crystal; symmetry; system; method; remark; result
molybdenum cobalt phosphide MoCoP; Pnma; -; SevenNet-l3i5 (machine-learned potential); -; E_form -0.67 eV per atom
PtN2 (platinum pernitride); -; (001)-oriented slab, thickness ≈ 12 Å, P substituted for the outermost N; TM; -; vacuum work function 5.08 eV
WRu12; Im-3; Au substituting for Ru, 1 in 24; mBEEF; -; DOS near E_F (about ±0.4 eV) 1.051 states/eV per atom
InNbO4; P2/c; (010) surface, 5.8 Å film; HSE03; -; ionisation energy 8.07 eV
intermetallic Au3AgSn3; R-3; -; r2SCAN meta-GGA; -; DOS near E_F (about ±0.4 eV) 0.339 states/eV per atom
FeB4O7; Cmcm; substitutional manganese impurity at the iron site (MnFe), substituted fraction x = 1/4; HSE06 hybrid DFT; doubtful: it includes the strain energy of another functional's geometry; substitution energy -0.93 eV
Cu3Al4; R3m; (11-20) surface, 5.5 Å film; PET-OMat-S (machine-learned potential); doubtful: the cells may differ in a second way, such as a distortion that only some of them made, so their differences needn't come from the stated change; E_surf 1.05 J/m^2
silver zinc chloride Ag2ZnCl4; I-4; substitutional gallium impurity at the zinc site (GaZn), substituted fraction x = 1/5; HISS; -; "calculated largest E_g near the Fermi energy 2.716 eV; calculated E_gap (HOMO-LUMO) 1.245 eV; net spin magnetization integrated over the cell 1 Bohr magnetons; maximum local spin moment 0.336 Bohr magnetons"
zirconium iridium phosphide Zr2IrP; P2_1/m; (010) slab, slab thickness = 5.7 Å; GGA-PBEsol; -; vacuum work function 3.74 eV
TiCs2ClBr5; I4mm; (100) slab, slab thickness = 14.9 Å; HISS+SOC; -; electron affinity 4.29 eV
intermetallic YPd3Au4; C2/m; -; GGA-PBEsol; -; DOS near E_F (about ±0.4 eV) 0.496 states/eV per atom
intermetallic CrMn2Co; P4/mmm; neutral chromium antisite on the cobalt site (CrCo), 32-atom cell, μ_i = μ_i(pure element); r2SCAN meta-GGA; doubtful; defect formation enthalpy ΔH_f 2.25 eV
intermetallic Y5Sc4In4; I4/m; -; r2SCAN meta-GGA; -; DOS near E_F (about ±0.4 eV) 0.982 states/eV per atom
AgBrCl; P2_1/m; two-dimensional crystal, 1-layer; r²SCAN+D4; -; cleavage energy E_cl 0.24 J/m^2
In4GaAlAs6; Pm; neutral Al interstitial, 24-atom cell, from the pure elements; PET-OMat-S (machine-learned potential); -; defect formation enthalpy ΔH_f 1.50 eV
Cs2GeBr6; Fm-3m; (110) slab, slab thickness = 15.1 Å; PBEsol+D3; doubtful: it includes the strain energy of another functional's geometry; E_surf 0.23 J/m^2